compound, symmetry, system, experiment, method, result
Mn2CoAl2B2, "Cmmm, #65", (010) slab, -, r2SCAN, surface energy 1.90 J/m2
thiogallate-type CdAl2S4, -, -, "band gap = 4.2 eV (tetragonal, approximate)", r2SCAN, computed least direct gap 3.45 eV
LiMg3(PO4)(P2O7), Pnma, -, -, r2SCAN, shear modulus 56 GPa; Young's modulus 140 GPa
CaCu2Sn2, "C2/m, #12", (20-1) slab, -, r2SCAN, work function 3.54 eV